formula, space group, system, functional, remark, substitution energy [eV]
NiHfP2 (nickel hafnium phosphide), P4/nmm, "aluminum dopant on a nickel site, 1 out of 8", DFT-PBEsol, doubtful, 0.85
AuCr4GaS8 (gold chromium gallium sulfide), F-43m, "zinc dopant on a gold site, 1 out of 4", DFT-HSE06, not the ground state; doubtful: it includes the strain energy of another functional's geometry, -1.33
LiC2O2, C2/m, "silicon dopant on a carbon site (site 2 of 2), 1 out of 20", vdW-DF3-opt2, doubtful: it includes the strain energy of another functional's geometry, -0.20
KSr2InBr6 (potassium strontium indium bromide), R3, "iodine dopant on a bromine site (site 1 of 2), 1 out of 18", r2SCAN+rVV10, -, 0.56
hafnium trisulphide, P21/m, "niobium dopant on a hafnium site, 1 out of 12", PET-OMAD-S+D3(BJ) (machine-learned potential), -, 1.64
V5P3 (vanadium phosphide), P63/mcm, "carbon dopant on a phosphorus site, 1 out of 12", MACE-MPA-0 (machine-learned potential), -, 2.32
CuTi2Sb3, P-4m2, "Ge substituting for Sb (5-fold site), 1 in 12", DFT-PBEsol, -, 0.52
BaPt4In6 intermetallic, P-6m2, "aluminum dopant on an indium site (12-fold site), 1 out of 18", optB88-vdW, doubtful: it includes the strain energy of another functional's geometry, -0.40